{"formula": "the reaction 5 Ti(CH3)Cl3(g) + 24 SiH2Cl2(g) → Ti5Si3(s) + 21 SiHCl3(g) + 11 H2(g) + 5 CH4(g)", "xc": "rev-vdW-DF2", "remark": "this method missed its lab check, putting depositions too far uphill", "reaction energy from total electronic energies [eV]": -4.79, "Gibbs free energy of reaction at 200 °C and 1 bar partial pressure of each gas [eV]": -7.00, "Gibbs free energy of reaction at 300 °C and 1 bar partial pressure of each gas [eV]": -7.45, "Gibbs free energy of reaction at 400 °C and 1 bar partial pressure of each gas [eV]": -7.92}
{"formula": "gaseous CF2CFCF2", "case": "name: pentafluoroallyl radical", "xc": "G0W0@ωB97X-D3(BJ)//ωB97X-D3(BJ)", "remark": "not checked against measurements", "ionisation energy of occupied level 1, counted from the highest, degenerate levels grouped [eV]": 8.2, "ionisation energy of occupied level 2, counted from the highest, degenerate levels grouped [eV]": 11.0, "ionisation energy of occupied level 3, counted from the highest, degenerate levels grouped [eV]": 11.7, "ionisation energy of occupied level 4, counted from the highest, degenerate levels grouped [eV]": 15.4, "ionisation energy of occupied level 5, counted from the highest, degenerate levels grouped [eV]": 16.2, "ionisation energy of occupied level 6, counted from the highest, degenerate levels grouped [eV]": 16.5}